Calculated properties

[r²SCAN] RbScZnBr4Cl2 (C2) (remark: doubtful): orientationally averaged effective hole mass (harmonic average) = 3.359 m_0
[DD-RSH-CAM] Zn4SeS2Te (Cm), +3.6% uniaxial strain along [100]: calculated minimum direct band gap = 1.921 eV
[GGA-PBEsol] CsO3Cl (P21/m): frequency of the lowest Γ-point optical mode (negative values denote imaginary frequencies) = 29.77 cm-1
[v2-sregTM] MgMn3Se3Te (P3m1) (remark: not the ground state): net magnetization = 1.87 μ_B/atom
[r2SCAN+D3(BJ)] YHBrI (P63mc): enthalpy of formation = -1.75 eV/atom
[GGA-PBEsol] Sc3AuGa2 (P4/mmm): enthalpy of formation = -0.70 eV/atom
[PET-OMat-S (machine-learned potential)] In3Al2P3As2 (R3m): frequency of the lowest Γ-point optical mode (negative values denote imaginary frequencies) = 38.61 cm-1
[r2SCAN+D4] AgHI2 (I4/mcm): frequency of the lowest Γ-point optical mode (negative values denote imaginary frequencies) = -50.86 cm-1, relative permittivity εr (electronic contribution, averaged over directions) = 6.064, mean long-wavelength refractive index = 2.462
[PBEsol+SOC] Ni7Al (I4/mmm): electronic density of states near the Fermi level (within about 0.2 eV) = 1.301 states/eV per atom, largest local spin magnetic moment μ_spin = 0.462 μ_B, maximum absolute site-resolved orbital moment m_orb = 0.038 μ_B
[r2SCAN+rVV10] SrPbMg2O2S2 (P3m1) (remark: doubtful): orientationally averaged effective hole mass (harmonic average) = 4.404 m_0
[r²SCAN] Hf2PdSb3 (P-4m2) (remark: without LO-TO splitting): highest-frequency Γ mode without LO–TO splitting = 173 cm-1
[GGA-PBEsol] Ag4Si (I-42m): frequency of the lowest Γ-point optical mode (negative values denote imaginary frequencies) = 51.82 cm-1
[optB88-vdW] Sc4GaAs5 (Imm2): orientationally averaged effective hole mass (harmonic average) = 1.073 m_0
[r²SCAN] NbRuRhCu (Pmmm): room-temperature resistivity = 28.5 μΩ·cm
[r2SCAN+D3(BJ)] CdI2-type HfS2, -4.5% uniaxial strain along [11-20]: strain energy per atom = 23.17 meV/atom, longitudinal stress in uniaxial tension (+) or compression (−) = -7.569 GPa
[MACE-MPA-0 (machine-learned potential)] AgAlSeS (Cc): GH = 16.99 GPa, Hill-averaged Young's modulus = 46.15 GPa, highest zone-center phonon frequency of the computed cell = 399.9 cm-1, Poisson's ratio from the Hill-averaged bulk and shear moduli = 0.358, vL (polycrystal) = 4.214 km/s, polycrystalline transverse sound velocity = 1.982 km/s
[r²SCAN] SrGa2O4 (P21): calculated band gap = 3.72 eV [experiment: SrGa2O4 (phase not stated): optical gap = 4.7 eV (optical absorption)]
[DD-PBE0] Ga2STe2 (I41md), on the lattice of In2STe2: calculated minimum direct band gap = 1.399 eV
[r²SCAN] Cs4AuHCl2 (P2/m), +1.5% uniaxial strain along [010], other dimensions held: frequency of the lowest Γ-point optical mode (negative values denote imaginary frequencies) = 22.80 cm-1
[HSE] CdAsP (C2) (remark: doubtful): orientationally averaged effective hole mass (harmonic average) = 0.662 m_0
[DFT-LDA] Ba2Sc2O5 (C2/m) (remark: doubtful: it includes the strain energy of another functional's geometry): enthalpy of formation = -3.49 eV/atom
[HSE12s] PdNiGe (P4/nmm): mean atomic volume = 13.3 Å3/atom
[r²SCAN] Lu3SeS2 (P-3m1): enthalpy of formation = -1.99 eV/atom
[MACE-MPA-0 (machine-learned potential)] MnAl2Pd9 (P-3m1): bulk modulus = 148 GPa
[r2SCAN+D3(BJ)+SOC] ScInTe3 (P21/m): enthalpy of formation = -0.93 eV/atom
[PET-OMat-S (machine-learned potential)] CaHN (Ama2): highest zone-center phonon frequency of the computed cell = 3118 cm-1
[GGA-PBEsol] BaLaAuTe3 (Cmcm): polycrystalline transverse sound velocity = 1.373 km/s, Debye temperature (elastic) = 143.9 K
[Hartree-Fock] LiScNiSi (F-43m), -1.2% biaxial strain in the (001) plane: strain energy per atom = 2.068 meV/atom, ⟨σ∥⟩ (tension positive) = -1.970 GPa
[r²SCAN] La2Zr2O5Te2 (I4/mmm), at 6 GPa: mean atomic volume = 19.3 Å3/atom
[DFT-LDA] Sn3PbSi2 (Imm2): Debye temperature (elastic) = 254.0 K
[SevenNet-0 (machine-learned potential)] NiGaO3 (P63/mmc), +0.5% biaxial strain in the (11-20) plane (remark: without LO-TO splitting): highest-frequency Γ mode without LO–TO splitting = 588 cm-1
[PBEsol+D3(BJ)] CaGa3 (Pm-3m): electronic density of states near the Fermi level (within about 0.2 eV) = 0.355 states/eV per atom, ⟨vF⟩ = 9.893 10⁵ m/s